When Al3Ru3Ti2 [P-4m2] ((100) in-plane biaxial strain of +1.6%, no out-of-plane cell relaxation) is calculated with PET-OMat-S (machine-learned potential), the elastic strain energy is 7.920 meV/atom and the average in-plane normal stress (+ tensile, − compressive) is 5.199 GPa.
When V2CaSi2O8 [P-3c1] is calculated with PBE+U, the magnetic moment is 0.3 μB/atom.
We ran PBEsol on Nb2AsP [Cc] and found that its volume per atom is 16 A^3/atom.
We ran PET-OMat-S+D3(BJ) (machine-learned potential) on Cd4Se3Te [P3m1] (ε_[0001] = +3%, uniaxial) and found that its elastic strain energy is 4.719 meV/atom and its uniaxial tensile stress (negative in compression) is 1.704 GPa.